DFT results

DFT-PBEsol predicts that an arsenic-for-silicon substitution in cubic Sc4Si3 (I-43d) (1 in 12) has a density of states within about 0.4 eV of the Fermi energy of 0.581 states/eV per atom.
DFT-r2SCAN predicts that a neutral Mg vacancy (next to 10 Mg and 2 Nb) in Mg14NbCu (P-6m2) (48-atom cell) has a density of states within about 0.4 eV of the Fermi energy of 0.449 states/eV per atom.
DFT-r2SCAN predicts that the neutral silicon vacancy (site 4 of 7) in monoclinic C7GeSi7Sn (Cm) (48-atom cell) has a density of states within about 0.4 eV of the Fermi energy of 0.104 states/eV per atom.
DFT-r2SCAN predicts that a gallium-for-germanium substitution (5-fold site) in orthorhombic Ca2Ge3InIr4 (C222) (1 in 9) has a density of states within about 0.4 eV of the Fermi energy of 0.382 states/eV per atom.
DFT-HSE06 predicts that a germanium-for-antimony substitution in half-Heusler RuSbZr (1 in 8) has a density of states within about 0.4 eV of the Fermi energy of 0.954 states/eV per atom.
HSEsol gives the neutral silicon vacancy (site 1 of 3) in monoclinic Ru6Si5Ti (C2/m) (36-atom cell) a density of states within about 0.4 eV of the Fermi energy of 0.154 states/eV per atom.
DFT-HSE06 predicts that a neutral aluminum antisite on the gallium site in rhombohedral Al3GaHf2 (R-3m) (24-atom cell) has a density of states within about 0.4 eV of the Fermi energy of 0.252 states/eV per atom.
DFT-r2SCAN predicts that a neutral calcium antisite on the indium site in orthorhombic Ca5InSi2 (Fmmm) (32-atom cell) has a density of states within about 0.4 eV of the Fermi energy of 0.486 states/eV per atom.
HISS predicts that a hafnium-for-yttrium substitution in tetragonal BiO2Y2 (I4/mmm) (10% Hf) has a density of states within about 0.4 eV of the Fermi energy of 0.104 states/eV per atom.
r2SCAN+SOC gives orthorhombic AgAu4Pt (Cmmm) a density of states within about 0.4 eV of the Fermi energy of 0.308 states/eV per atom.
DFT-PBEsol predicts that tetragonal CrFe2Ni5 (I4/mmm) (remark: doubtful) has a density of states within about 0.4 eV of the Fermi energy of 0.985 states/eV per atom, a spin polarization P close to the Fermi level of -54.75 % and a maximum site-projected spin moment of 2.572 μB.
DFT-PBEsol predicts that an arsenic-for-nitrogen substitution in tetragonal MoNTa (P4/nmm) (12.5% As) has a density of states within about 0.4 eV of the Fermi energy of 0.269 states/eV per atom.
DFT-r2SCAN predicts that WVO4 (Pmn21) has a density of states within about 0.4 eV of the Fermi energy of 0.310 states/eV per atom, a spin polarization P close to the Fermi level of 45.29 % and a maximum site-projected spin moment of 1.467 μB.
DFT-r2SCAN gives the neutral platinum vacancy (site 2 of 2) in monoclinic CrPt4 (C2/m) (30-atom cell) a density of states within about 0.4 eV of the Fermi energy of 1.081 states/eV per atom, a spin polarization P close to the Fermi level of 0.49 %, a M_tot per cell of 0.477 μB and a maximum site-projected spin moment of 3.209 μB.
DFT-r2SCAN predicts that a neutral H interstitial in Ga3S4 (I41/amd) (28-atom cell) has a density of states within about 0.4 eV of the Fermi energy of 0.220 states/eV per atom.
optB88-vdW gives a bismuth-for-niobium substitution in D022 niobium trialuminide (1 in 9) a density of states within about 0.4 eV of the Fermi energy of 0.323 states/eV per atom.